First-principles data

GePdSe4, neutral germanium-site vacancy in a sheet, 36-atom supercell, elemental reference states / SevenNet-0 (machine-learned potential) / formation energy: 0.9 eV
Pt2S2Se4Zr in #8, 2D form, number of layers: 4 / sX-LDA / calculated band gap: 0.9 eV
(110)-oriented AgCu5 surface in #38, film thickness 6.7 Å / hybrid DFT (HSE06) / work function: 4.1 eV
Al2Au4CaSc in #166, substitutional silicon impurity at the aluminum site, 1 out of 8 / PET-MAD-S 1.6 (machine-learned potential) / substitution energy: 0.7 eV
(100)-oriented AsIn3SSe2 surface in #31, film thickness 4.1 Å / hybrid DFT (HSE06) / surface energy: 0.3 J/m²
(100)-oriented AlAuTa2 surface in #139, film thickness 3.9 Å / DFT (r2SCAN) / surface energy: 2.2 J/m²
MnAu2Sn6 in Immm / optB88-vdW / density of states within about 0.2 eV of the Fermi level: 0.529 states/eV per atom / spin polarisation near the Fermi level: -13.58 % / largest spin moment on one atom: 2.906 μB
L12 Rh3V, substitutional cobalt impurity at the vanadium site, 1 out of 8 / DFT (r2SCAN) / lattice constant a: 3.773 Å / mean distance from the doped site to its 12 nearest neighbours: 2.680 Å / change in volume per atom: -0.110 %
AuCu7 in Fm-3m / r2SCAN+SOC / density of states within about 0.4 eV of the Fermi level: 0.304 states/eV per atom
InGa3Al4N6P2 in Cm / DFT (r2SCAN) / density: 4.454 g/cm³ / mean distance to the nearest neighbour: 2.002 Å / lattice constant a: 11.56 Å / lattice constant b: 6.808 Å / lattice constant c: 6.670 Å / β of the conventional cell: 124.8 °
(100)-oriented Cd6S5Te surface in #5, film thickness 18.9 Å / WC / calculated smallest direct gap: 1.203 eV
Mo3Ti5 in #25 / DFT (LDA) / calculated band gap: 0.0 eV; vs observed: Ti0.625Mo0.375 (alloy, bcc, Im-3m): band gap 0 eV (a metal, no gap)
ordered HfSi0.5Ge0.5O4 in #119 / SevenNet-l3i5 (machine-learned potential) / formation energy: -2.9 eV per atom
Br2Cl2FrK2Rb in #10 / DFT (PBEsol) (remark: doubtful) / hole mass (harmonic mean over directions): 1.505 m_e
Al4Mo2Sc in #139 / SCAN / density of states within about 0.4 eV of the Fermi level: 0.454 states/eV per atom
ordered Li3As0.5Sb0.5 in #187, neutral interstitial oxygen, 24-atom supercell, elemental reference states / AM05 (remark: doubtful: it includes the strain energy of another functional's geometry) / formation energy: -2.4 eV